{"formula": "Li5TlO4", "sg": "P42/nmc", "case": "O self-interstitial (O_i), in the growth regime where the defect forms most readily", "xc": "r2SCAN with HSE06 band edges", "formation energy with Fermi level at valence band top (charge +1) [eV]": 0.89, "formation energy with Fermi level at valence band top (charge 0) [eV]": 2.11, "formation energy with Fermi level at valence band top (charge -1) [eV]": 4.72, "formation energy with Fermi level at valence band top (charge -2) [eV]": 7.63}
{"formula": "DyRu0.5Co0.5Si", "sg": "Pnma", "case": "random substitutional alloy", "xc": "DFT-r2SCAN", "mixing energy [meV/atom]": 5.1, "interaction parameter [eV per shared site]": 0.061, "net spin moment without 4f moments [μB/atom]": 0.00, "density [g/cm³]": 8.77, "volume above Vegard's law [%]": -0.1}
{"formula": "LaCo2AsN", "sg": "Cmcm", "xc": "DFT-r2SCAN", "formation energy [eV/atom]": -0.74}
{"formula": "Ba15SrCa4", "sg": "P4/mmm", "case": "(115) surface, ending in Ba15SrCa4 over Ba15SrCa4", "xc": "DFT-r2SCAN", "tensile surface stress averaged over directions [N/m]": -0.1}
{"formula": "CuAu-ordered GaSb0.5As0.5", "sg": "P-4m2", "case": "(112) surface, outermost layer Ga2SbAs, subsurface Ga2SbAs", "xc": "r2SCAN+rVV10", "tensile surface stress averaged over directions [N/m]": 0.6}
{"formula": "La2Te4O11", "sg": "C2/c", "case": "(201) surface, outermost layer O, subsurface Te, from the bulk band edges", "xc": "DFT-HSE06", "electron affinity [eV]": 2.12}
{"formula": "ordered Hg0.125Cd0.875Te", "sg": "F-43m", "case": "(100) surface, outermost layer a half layer of Cd, subsurface 4 Te", "xc": "r2SCAN+rVV10", "surface energy [J/m2]": 0.45}
{"formula": "hexagonal lanthana", "sg": "P-3m1", "case": "O–Ge complex (O_i–Ge_La)", "xc": "DFT-HSE06", "remark": "some electrons of Ge_La–O_i(-5) may be the host's own; the host may rearrange around Ge_La–O_i(-5)", "net spin moment (charge -5) [μB]": 0}